Calculated properties

When Cr2F5 (space group C2/c) (spins alternating (110) planes) is calculated with HSE03, the calculated VBM–CBM gap is 2.42 eV.

When CsCl-type cesium auride (space group Pm-3m, #221) (under uniaxial strain of +2.4% in the [001] direction) is calculated with PBE, the calculated lowest direct band-gap energy E<sub>dir</sub> is 1.766 eV.